DFT results

Q: What does r2SCAN meta-GGA give for GaMoO2 [C2/m]?
A: The computed energy band gap is 0.00 eV.

Task: estimate the HSE06 hybrid DFT result for Cr4SeS5 [C2].
Answer: computed energy band gap 1.24 eV

Q: What does r2SCAN meta-GGA give for monoclinic Ge2IrO6 [P21/c, monoclinic]?
A: The computed energy band gap is 0.00 eV.

Q: What does HSE06 hybrid DFT give for monoclinic Pt2MoO7 [C2, monoclinic]?
A: The computed energy band gap is 1.22 eV.

Task: estimate the HSE06 hybrid DFT result for orthorhombic Cs2CdGe4 [Fddd, orthorhombic].
Answer: computed energy band gap 1.43 eV

Q: What does r2SCAN meta-GGA give for monoclinic Ti2GeWN6 [Cc, monoclinic]?
A: The computed energy band gap is 1.34 eV.

Q: What does HSE06 hybrid DFT give for trigonal Co2Fe4O9 [P-3c1, trigonal]?
A: The computed energy band gap is 2.82 eV.

Q: What does r2SCAN meta-GGA give for tetragonal Nb2Si [I4/mcm, tetragonal]?
A: The computed energy band gap is 0.00 eV.